First-principles data

crystal & symmetry & case & theory & result \\
\hline
orthorhombic SmAsS & Pnma & (001) surface plane, SmS-terminated, with As beneath & r2SCAN & γ$_{surf}$ 1.13 J/m² \\
zircon-type hafnium silicate & - & Ti at the Hf position complexed with a missing Hf atom & PBE0 & (0/2−) transition level above the valence band 2.19 eV \\
BPS4 & I222 & As on S's site & r²SCAN+rVV10 with HSE06 band edges & unpaired-electron count n$_{unp}$ at a net charge of +1 0.00; unpaired-electron count n$_{unp}$ at a net charge of 0 1; unpaired-electron count n$_{unp}$ at a net charge of -1 0.00 \\
cubic CaTiO3 & Pm-3m & (210) surface, ending in TiO2 over CaO and, on the other side, ending in CaO over TiO2 & r2SCAN & mean specific surface energy 1.22 J/m²; offset of occupied surface levels above the VB edge 0.26 eV; mean tensile surface stress averaged over in-plane directions 1.8 N/m \\